Computed values

At the B3PW91 level, a neutral vacant selenium site (site 2 of 3) in trigonal In4Se3S (P-3m1) (periodic cell with 48 atoms) shows a theoretical largest energy gap near the Fermi level of 1.411 eV and a theoretical energy separation between the highest filled and lowest empty states of 1.411 eV.